Simulation summary

H2S adsorbed on fluorinated MgO(111), with 13.1 bridging F per nm², coverage 1.09 per nm², intact by r2SCAN+rVV10 => shortest nonbonded distance from S of the adsorbed species to F of the substrate surface 3.10 Å, maximum change in S–H bond length upon adsorption 0.001 Å